## α-cristobalite SiO₂(101) surface with a coverage of 4.9 F/nm², etch step (*O)2SiF2 + CF2(g) → (*O)SiF2-CF2-*O (CF2 inserting into the Si-O back bond; once the site has reacted with 1 HF), 1.63 nm² cell
HSE06-D3(BJ)//r²SCAN+rVV10 results
remark: r2SCAN+rVV10 missed its lab check on barriers
activation barrier relative to the adsorbed reactants: 0.54 eV
energy of the transition state with respect to the infinitely separated reactants: 0.35 eV
back-reaction barrier: 1.13 eV
effective activation energy Ea,eff (greatest rise from any state to any later state): 0.54 eV

## slab of Si(100)-(2×1) with one NH₂ and one H bonded to every dimer, NH₂ lining one side of the row and H the other, etch step (*Si)2(*SiH)Si(NH2) + H2O(g) + H2O(g) → (*Si)2(*SiH)Si(OH) + H2O(g) + NH3(g) (H2O replacing NH2, with a second H2O as the proton's relay), 1.18 nm² cell
rev-vdW-DF2//r²SCAN+rVV10 results
remark: r2SCAN+rVV10 missed its lab check on barriers
activation barrier relative to the adsorbed reactants: 0.83 eV
energy of the transition state with respect to the infinitely separated reactants: -0.27 eV
reverse activation energy relative to the adsorbed products: 0.75 eV